Calculated properties

Within SevenNet-0 (machine-learned potential), the TlMgO$_{6}$I (11-20) surface (space group P312) (10.4 Å film) is found to have a surface formation energy of 0.9 J/m^2.
the Sc$_{4}$CN (010) surface (space group C2/m) (4.9 Å film) was studied in r2SCAN meta-GGA, where its surface formation energy equals 2.0 J/m^2.
The (10-10) surface of W2Fe3P (space group P63/mmc) (4.1 Å film) was studied in r2SCAN meta-GGA, where its surface formation energy equals 3.1 J/m^2.
Within HSE06 hybrid DFT, the Al$_{4}$GaPAs$_{4}$ (010) surface (space group Imm2) (10.0 Å film) is found to have a surface formation energy of 0.8 J/m^2.